First-principles data

* h-ferrosoferric oxide (Cmcm, #63): HISS (remark: not the ground state) largest atomic spin magnetic moment 4.205 μ_B; vs experiment: Fe3O4 (Fd-3m): ordered moment = 4 μB (powder, for Fe, 298 K, A (tetrahedral) site, room temperature uncertain)
* monoclinic CdHgZn2Se4 (Pm, #6): DFT-PBEsol average distance from Hg to its 4 nearest neighbors 2.646 angstrom, average distance from Cd to its 4 nearest neighbors 2.625 angstrom
* tetragonal Ba3MgAg2 (P4/mmm, #123): SevenNet-l3i5 (machine-learned potential) (remark: without LO-TO splitting) maximum zone-center phonon frequency (no LO-TO splitting) 143 1/cm
* K2PdH3Cl (Amm2): PBEsol+DMFT largest lasting magnetic moment of any d shell in the paramagnetic regime 0.016 μ_B, highest instantaneous on-site magnetic moment of the d electrons 0.695 μ_B
* rhombohedral indium(II) selenide: rev-vdW-DF2 calculated E_g 0.16 eV; vs experiment: band gap = 1.25 eV (γ, single crystal, 298 K, PL peak energy, exfoliated multilayer flake about 20 nm thick, photoluminescence)
* monoclinic Pd6CuIn5 (C2/m, #12): hybrid DFT (HSE06) average DOS within approximately ±0.4 eV of the Fermi level 0.305 states/eV per atom
* (110) orthorhombic Fe3PtPd2 surface (Pmmm, #47), 6.5 Å thin film: DFT (r2SCAN) (remark: doubtful) spin polarisation in the vicinity of the Fermi level -61.79 %
* Co5Ga6 (Immm): DFT-PBEsol volume 12.2 A^3/atom